According to r2SCAN+rVV10, Ni single atom on freestanding 1H-MoS2 (monolayer) with a 21.8° tilt grain boundary of 5-7 dislocation cores and S-S bonds (adsorbed state, relaxed) has a Bader partial charge of nickel of 0.33 e, a m_Hirshfeld(Ni) of 0.36 μ_B, a total magnetic moment of 0 μ_B, a r_min(Ni–S) of 2.14 angstrom and a r_min(Ni–Mo) of 2.58 angstrom.
According to r2SCAN+rVV10, a lone Ni atom on a free-standing graphene membrane with a divacancy, 4 of its perimeter carbon atoms being replaced by N (adsorbed state, relaxed) has a Bader partial charge of nickel of 0.98 e, a m_Hirshfeld(Ni) of 0.00 μ_B, a total magnetic moment of 0 μ_B and a r_min(Ni–N) of 1.87 angstrom.
According to r2SCAN on r2SCAN+rVV10 geometries, a surface Ni atom (bonded to H and 4 Si, and to Si of the adsorbate; 0.1 Å above the adsorbate-free surface's top heavy atom) beside reacted SiH3Cl (split into SiH3 (on Ni and Si) and Cl (on Si)) on pristine (010) facet of Pnma NiSi (smallest lattice constant b) (coverage = 0.89/nm2) (remark: the thin slab distorts; the surface is metastable, as it has a lower form; other products may be lower) has a Bader charge on Ni in the ground state of -0.40 e and a net Bader charge of the core-ionized nickel atom, core-hole charge included of -0.02 e.
According to r2SCAN on r2SCAN+rVV10 geometries, a surface Ni atom (bonded to 6 Al and 3 Ni, and to C of the adsorbate; 0.2 Å below the adsorbate-free surface's top heavy atom) beside intact adsorbed CO2 on bare, unpassivated (110) NiAl (coverage = 1.08/nm2) (remark: at best metastable, as a reacted form is lower) has a Bader charge on Ni in the ground state of -1.39 e and a net Bader charge of the core-ionized nickel atom, core-hole charge included of -0.70 e.
At the r²SCAN level, Ni replacing Pt at the coherent twin interface with (111) twin plane in Pt (#225) shows a net atomic charge of Ni from Bader analysis, site nearest the fault plane of 0.63 e, a nearest-neighbour distance of Ni at the site closest to the fault plane of 2.703 angstrom, a net atomic charge of Ni from Bader analysis, far from the fault of 0.64 e, a d_NN(Ni) far from the fault of 2.723 angstrom and a relaxation volume Ω_rel in the bulk-like region distant from the fault of -3.2 Å^3.
At the r2SCAN+rVV10 level, single Ni atom on freestanding monolayer 1H-WS2 with one W and three adjacent S atoms removed from the upper face (at the site where it settles coming from above) shows a Bader partial charge of nickel of 0.28 e, a m_Hirshfeld(Ni) of 0.05 μ_B, a total magnetic moment of 0 μ_B, a r_min(Ni–S) of 2.12 angstrom and a r_min(Ni–W) of 2.65 angstrom.
According to r²SCAN, an interstitial Ni atom in amorphous hydrogenated silicon carbonitride, a-SiCN:H, containing 39 at.% H (defect charge +2, energetically preferred site of each cell, arithmetic mean over cells) (remark: the glass is a bond-switching model) has a Bader partial charge of nickel of 0.85 e and a total magnetic moment of 1 μ_B.
According to r²SCAN, Ni substituting for Si (Ni_Si) in TiSi2 (#70) has a partial charge on nickel from Bader analysis of -0.55 e, an atomic magnetic moment of nickel of 0.0 μ_B, a relaxation volume of 1.0 Å^3, a shortest nickel-silicon distance of 2.43 angstrom and a shortest nickel-titanium distance of 2.60 angstrom.
At the r2SCAN+rVV10 level, one Ni atom on free-standing monolayer 1T-ZrS2 with one S vacancy in the upper face (where it lands from below) shows a Bader partial charge of nickel of 0.08 e, a m_Hirshfeld(Ni) of 0.00 μ_B, a total magnetic moment of 0 μ_B, a r_min(Ni–S) of 2.15 angstrom and a r_min(Ni–Zr) of 2.72 angstrom.
At the r2SCAN+rVV10 level, one Ni atom on defect-free freestanding single-layer 1T-PtS2 (adsorbed state, relaxed) shows a Bader partial charge of nickel of 0.48 e, a m_Hirshfeld(Ni) of 0.00 μ_B, a total magnetic moment of 0 μ_B, a r_min(Ni–S) of 2.17 angstrom and a r_min(Ni–Pt) of 2.53 angstrom.
At the r2SCAN (VASP) level, nickel interstitial at a coherent twin boundary (CTB) lying on (111) in Si (#227) (q = 0) shows a Bader charge of Ni at the lowest-energy site in the fault of -0.3 e, a closest nickel–silicon contact at the energetically preferred site inside the fault of 2.216 angstrom, a net atomic charge of Ni from Bader analysis, far from the fault of -0.3 e, a d_min(Ni–Si) far from the fault of 2.290 angstrom and a relaxation volume Ω_rel in the bulk-like region distant from the fault of 4.1 Å^3.
According to r²SCAN, Ni substituting for Ti at the cation-centred (111) coherent twin boundary in TiN (#225) has a net atomic charge of Ni from Bader analysis, site nearest the fault plane of 0.67 e, a nearest-neighbour distance of Ni at the site closest to the fault plane of 2.053 angstrom, a net atomic charge of Ni from Bader analysis, far from the fault of 0.59 e, a d_NN(Ni) far from the fault of 1.937 angstrom and a relaxation volume Ω_rel in the bulk-like region distant from the fault of 0.8 Å^3.